An In atom (neighbours O at 2.16, 2.16, 2.16 and 2.19 Å; H at 1.96 and 2.18 Å; nearest metal Zn at 3.04 Å; 1.96 Å from the defect) at an O vacancy holding two H (charge +1; as two H on metals; the missing O was bonded to 3 In and 1 Zn; nearest metals In at 2.0 Å, Zn at 2.1 Å, In at 2.3 Å, In at 2.5 Å and Zn at 3.6 Å) in amorphous InGaZnO_x (In/Ga/Zn molar ratio 2/1/2) was studied in r2SCAN (remark: a learned potential made the glass; the structure isn't a minimum in HSE06; this method's Ga and In couplings were 30 to 70% too small in two measured radicals; the isotropic part lacks core polarization; this form is never the stable one in HSE06), where its ¹¹⁵In Fermi contact hyperfine coupling equals -223 MHz, its principal ¹¹⁵In hyperfine coupling constant of least magnitude equals -209 MHz, its principal value of A(¹¹⁵In) with the second-largest magnitude equals -228 MHz and its largest-magnitude principal value of the ¹¹⁵In hyperfine tensor equals -231 MHz.